Simulation summary

According to HSE06, Cu2TeSe [R3m] has a calculated band gap of 0.0 eV.
According to r2SCAN, CaPd2Ag [P4/mmm] has an unscreened Drude plasma frequency ħω_p of 5.28 eV, a minimum unscreened ħω_p over polarizations of 5.18 eV, a lowest plasmon frequency of 8.61 eV, an interband transition threshold of 0.87 eV, a quasi-static Q_LSPR (−ε_1/ε_2) at 633 nm of 0.14 and a solar-weighted absorptance of an optically thick sample of 46 %.
At the r2SCAN level, Bi8La10O27 [P1] shows a conduction-band density-of-states effective mass of 4.6 m_0, an effective conduction band density of states (300 K) of 2.5e+20 cm⁻³, an energy separation between the two lowest conduction bands of 0.61 eV, an effective mass of a hole (m*_h) of 2.3 m_0, an effective hole mass for density of states calculations of 6.0 m_0 and a N_V (300 K) of 3.7e+20 cm⁻³.
According to r2SCAN, PdBaGe2 [Cmcm] has a Ba 5p orbital occupancy per atom of 6.0, a Ba 5p-band center vs. E_F (occupied states) of -13.26 eV, a Pd 4d orbital occupancy per atom of 9.3, a Pd 4d-band center vs. E_F (occupied states) of -3.34 eV, a Ge 4s orbital occupancy per atom of 1.6 and a Ge 4s-band center vs. E_F (occupied states) of -8.23 eV.